According to LDA, Fe3B (I-42m) (-3.6% biaxial strain in the (100) plane) has a total magnetic moment per atom of 0.99 μB/atom.

At the GGA-PBEsol level, Mn3 Mo1 Pd12 (P4/mmm) (pressure: 3 GPa) shows a total magnetic moment per atom of 0.84 μB/atom.

According to LDA+U, Cl6 Mn1 Rh1 (C2) (120° spiral spin structure) has a total magnetic moment per atom of 0.00 μB/atom.

At the GGA-PBEsol level, Fe2 Mg1 O9 Sr3 (P-3m1) ((0001) in-plane biaxial strain of -4.5%, no out-of-plane cell relaxation) shows a total magnetic moment per atom of 0.00 μB/atom.

According to v2-sregTM, FeCo2PtNi4 (Pmmm) has a total magnetic moment per atom of 1.18 μB/atom.

At the LDA level, Cr1 Nb1 O3 (R-3) shows a total magnetic moment per atom of 0.49 μB/atom.

At the TM level, Co1 Ni5 (P-62m) (+2% biaxial strain parallel to (0001)) shows a total magnetic moment per atom of 0.86 μB/atom.

According to HSE, Fe1 Mn2 O9 Sr3 (P3m1) has a total magnetic moment per atom of 0.27 μB/atom.